Simulation summary

- intermetallic LaPtGa2, (001)-oriented slab, thickness: approx. 9 Å, indexing: ordered cell, substitution: Al for outermost Ga: optB88-vdW theoretical energy band gap 0.00 eV
- intermetallic LuAu3(100) slab [Pmmn], d_slab = 9.8 Å: DFT-r2SCAN mean nearest-neighbour distance 2.919 angstrom, film thickness (nucleus to nucleus) 7.612 angstrom, min. internuclear distance 2.901 angstrom
- Ti2Sr2AsSbOF2(100) slab [I4mm], d_slab = 8.1 Å: HISS+SOC (remark: doubtful: this k-mesh is coarse for a metal) ionization potential 2.52 eV
- tantalum rhodium phosphide TaRhP [Pnma], (010) face, d_slab = 7.5 Å: r2SCAN+SOC work function 4.57 eV